Calculated properties

At the DFT (PBEsol) level, Ra2LaBiO6 in C2/m shows a net magnetization of 0.0 μ_B/atom.

According to r²SCAN+rVV10, Ni2SbF6 in P-31m has a net magnetization of 0.3 μ_B/atom.

At the DFT (r2SCAN) level, CrCoPr2O6 in P21/c (remark: 4f moments left out) shows a net magnetization of 0.3 μ_B/atom.

At the DFT (r2SCAN) level, GaCo4Mn2W in P4/mmm shows a net magnetization of 1.4 μ_B/atom.

At the DFT (r2SCAN) level, WTaSr2O6 in I4/m shows a net magnetization of 0.0 μ_B/atom.

According to r²SCAN+U+rVV10, CrMn2Na3O6 in C2/m has a net magnetization of 0.0 μ_B/atom.

According to DFT (PBE), CsFeCrO4 in P63 has a net magnetization of 0.4 μ_B/atom.

According to r²SCAN+rVV10, ZnGdBr5 in P4/n has a net magnetization of 0.0 μ_B/atom.

At the r²SCAN+rVV10 level, BiGdLi in Pnma shows a net magnetization of 2.7 μ_B/atom.

At the rev-vdW-DF2 level, HgGaCl4 in P-1 shows a net magnetization of 0.0 μ_B/atom.

At the DFT (PBE) level, MnReB in Pnma shows a net magnetization of 0.0 μ_B/atom.

According to r²SCAN+rVV10, Ag2Au4S3 in Pnn2 has a net magnetization of 0.0 μ_B/atom.